Task: estimate the HSE06-D3(BJ) on r2SCAN+rVV10 geometries result for an antiparallel SnSe2 bilayer at the midpoint of the sliding path from AbC AcB to AbC BaC (2 GPa out-of-plane compression, bottom-to-top site notation, anions capitalized) (remark: not checked against measurements; sensitive to the layer spacing, which this method didn't relax).
Answer: relative energy (enthalpy) vs. AbC AcB stacking 54.80 meV per unit cell